Compound  Case  Theory  Remark  net Rh growth per cycle at 200 °C [atoms/nm²]
Rh(Me-amd)(CO)2/NH3 process for thermal Rh ALD on Rh(111)  doses: 10 Pa for 2 s then 100 Pa for 10 s, with 5 s purges, Me-amd: N,N'-dimethylacetamidinate  a mean-field microkinetic model on rev-vdW-DF2 (worse than guessing on published processes)  this model missed its lab check; the model has no sink for the precursor's carbon, so any that stays limits growth; no growth of Rh, with solid C favoured; that may be false, as this functional puts deposition too far uphill; not yet steady  0.0057